Computed values

1. H abstraction step Ir(N,N′-dimethylacetamidinate)(CO)$_2$* → Ir(CH$_3$NC(CH$_3$)NCH$_2$)(CO)$_2$* + H* on iridium(111) at an Al precoverage of 11.2 nm⁻², 1.61 nm² cell, Me-amd: N,N'-dimethylacetamidinate: r2SCAN+rVV10//rev-vdW-DF2 (remark: the same calculation in rev-vdW-DF2 missed its lab check on clean surfaces' barriers; the surface itself rearranges; an adsorbed state may be short-lived; the barrier may be far too high, as the path may not begin at the reactant's lowest pose; the search may have missed a lower arrangement of the layer; only an estimate, as no saddle converged) forward activation barrier from the adsorbed reactant 1.55 eV